Task: estimate the r2SCAN+rVV10 result for initially bare Si(100), with buckled dimers (p(2×2)), after adsorbing 6.8 HCl per nm² (1.18 nm² cell) (remark: a rebuilt layer, which a real surface needn't reach; this method missed its lab check on level shifts).
Answer: modification-induced vacuum level shift, measured against the potential deep inside the slab 0.37 eV